DFT results

K2FeF5 (C2/m); r2SCAN+U, from the elastic constants; longitudinal sound speed of a polycrystal 4.69 km/s; shear sound speed of a polycrystal 2.66 km/s; Debye temperature from the elastic constants 357 K
La6MgCo2 (Immm), (101) face, spin-unpolarized; r2SCAN; surface energy 0.73 J/m2
La4Ag3Ga (Pmm2); r2SCAN; energy of formation -0.34 eV/atom
Ni6Zn5Ga (P2/m); r2SCAN; energy of formation -0.29 eV/atom
Fe3Co4Si (I4/mmm); r2SCAN; energy of the cheapest swap of two unlike atoms 0.03 eV
Ni7PtSi8 (P-1); r2SCAN; volume 12.3 Å³/atom
PdCu24Al7 (Imm2); r2SCAN; volume 12.1 Å³/atom
Ti4NiC2 (I4/mmm), (112) face; r2SCAN; surface energy 1.95 J/m2
Ag2HgSiSe4 (I-42m), interstitial H; the study of a defect (r2SCAN+rVV10, against HSE06's band edges); defect's formation energy in mid-gap, under the growth that favours it 1.10 eV
Ta3SI3Br4 (P3m1); rev-vdW-DF2; volume 27.6 Å³/atom
GeSiTe3 (P-1); r2SCAN+rVV10; density 4.65 g/cm³; energy above competing phases 5 meV/atom; cohesive energy 3.35 eV/atom
AlVW2O8 (P2/c), neutral Al vacancy; r2SCAN+U; change of the net moment by a vacancy 3 μB
Ga2AlAsSe3 (P1), (100) face; r2SCAN; surface energy 0.61 J/m2
CuTaO3 (R-3c); a search for surface states (r2SCAN); calculated part of the gap that surface states fill 0.00 eV; calculated reach of filled surface states into the gap 0.00 eV; calculated reach of empty surface states into the gap 0.00 eV
NbW (Cmmm); r2SCAN; net moment 0.00 μB/atom
Nb2RhGa3 (P63/mmc); r2SCAN; elongation of the equilibrium shape 1.27; flatness of the equilibrium shape 1; share of the equilibrium shape on its main form of face 34 %; mean surface energy of the equilibrium shape 1.91 J/m²; formation energy of a 5 nm particle -0.307 eV per atom; sphericity of the equilibrium shape 0.96